Pt2ScSi2 (No. 139) by LDA -> electronic DOS in a window of about ±0.2 eV centered on the Fermi energy 0.555 states/eV per atom
AsNiZn (No. 216) by WC -> electronic DOS in a window of about ±0.2 eV centered on the Fermi energy 0.399 states/eV per atom, average Fermi velocity 7.195 10⁵ m/s
Cu3PtTi4 (No. 25) by r2SCAN -> electronic DOS in a window of about ±0.2 eV centered on the Fermi energy 0.581 states/eV per atom
AlPt3 (No. 221), +1.6% biaxial strain in the (110) plane by PBEsol+SOC -> electronic DOS in a window of about ±0.2 eV centered on the Fermi energy 0.672 states/eV per atom, average Fermi velocity 3.484 10⁵ m/s
URhAl (P-62m) by PBEsol -> electronic DOS in a window of about ±0.2 eV centered on the Fermi energy 1.689 states/eV per atom, spin polarization P close to the Fermi level 50.12 %, largest local spin magnetic moment μ_spin 1.554 μB [lab value: ordered moment 0.94 μB (ZrNiAl type, for U, polarized neutron diffraction)]
S4Sn2Te2Zr (No. 164) by HSEsol -> electronic DOS in a window of about ±0.2 eV centered on the Fermi energy 0.188 states/eV per atom
Na2S4ScTi (No. 10) by PBEsol+U+SOC (remark: doubtful: the run may have ended in a false, metastable or unconverged electronic or spin state) -> electronic DOS in a window of about ±0.2 eV centered on the Fermi energy 0.384 states/eV per atom
HfPd3 (No. 221) by r2SCAN+SOC -> electronic DOS in a window of about ±0.2 eV centered on the Fermi energy 0.199 states/eV per atom